## LaAg3Zn2 in P63/mmc, (10-10) surface, 3.9 Å film
r2SCAN results
DOS within ~0.2 eV of EF: 0.582 states/eV per atom

## Ir2Co3 in I4/mmm
PBEsol results
DOS within ~0.2 eV of EF: 1.134 states/eV per atom
spin polarization near EF: -33.89 %
polycrystalline shear modulus in the Voigt-Reuss-Hill approximation: 161.8 GPa
E_VRH: 406.8 GPa
elastic stiffness coefficient c11: 536.6 GPa
elastic stiffness coefficient c12: 121.6 GPa

## Cu2NbZr3 in P4/mmm
r2SCAN results
DOS within ~0.2 eV of EF: 1.178 states/eV per atom

## SnRhSr in P4/nmm, (100) surface plane, 13.4 Å thick layer
PBEsol results
DOS within ~0.2 eV of EF: 0.671 states/eV per atom